Calculated properties

- gaseous PtF3, name: platinum trifluoride: ωB97M-V//ωB97X-D3(BJ) contribution of platinum 5d atomic orbitals to the molecular orbital that loses an electron on vertical ionization 56 %, contribution of fluorine 2p atomic orbitals to the molecular orbital that loses an electron on vertical ionization 43 %, root-mean-square (RMS) radius of the orbital from which the electron is removed in vertical ionization 1.4 Å